La6TeI10 (space group P-1) / HSE / calculated Eg^dir: 0.66 eV
Tc3GeAs6 (space group R-3m) / HSE / calculated Eg^dir: 1.13 eV
Sr3LaBiSe3 (space group I-43m) / HSE / calculated Eg^dir: 1.36 eV / calculated band gap with SOC: 0.97 eV
CeMoO4Cl (space group C2/m) / HSE / calculated Eg^dir: 2.71 eV
Ag2CdGeSe4 (space group Pc) / HSE / calculated Eg^dir: 1.27 eV
TiWO2(PO4)2 (space group P21) / r2SCANh / calculated Eg^dir: 1.53 eV / density: 4.02 g/cm3 / decomposition energy (negative if stable): 31 meV atom⁻¹
CsGaS2-mC16 (space group C2/c) / HSE / calculated Eg^dir: 4.44 eV / calculated band gap with SOC: 4.42 eV
MoHg7As7P6 (space group R3) / HSE / calculated Eg^dir: 0.73 eV
RbScF4 (space group Cmc21) / HSE / calculated Eg^dir: 8.70 eV
Pb2Ge(SeO3)4 (space group P21/c) / r²SCAN / calculated Eg^dir: 4.03 eV
HgCdGeS4 (space group Pc) / HSE06+D3 / calculated Eg^dir: 2.44 eV / calculated band gap with SOC: 2.44 eV / density: 5.38 g/cm3 / decomposition energy (negative if stable): 0 meV atom⁻¹
2H-strontium nickelate / HSE / calculated Eg^dir: 3.21 eV / calculated band gap with SOC: 3.04 eV